First-principles data

K2Ni12As7 (P-6) | r2SCAN meta-GGA | Fermi velocity: 2.28 10⁵ m/s
Y2Ni12As7 (P-6) | r2SCAN meta-GGA | Fermi velocity: 2.00 10⁵ m/s
Ca2AgGa7 (P-4m2) | r2SCAN meta-GGA | Fermi velocity: 8.75 10⁵ m/s | plasma frequency for light polarized along a: 5.59 eV | Drude plasma frequency for E ∥ b: 5.59 eV | c-axis plasma frequency: 2.37 eV
Ti6IrGa (Pm-3) | r2SCAN meta-GGA | Fermi velocity: 2.57 10⁵ m/s | plasma frequency for light polarized along a: 2.55 eV | Drude plasma frequency for E ∥ b: 2.55 eV | c-axis plasma frequency: 2.55 eV
Ca2Ni12As7 (P-6) | r2SCAN meta-GGA | Fermi velocity: 2.14 10⁵ m/s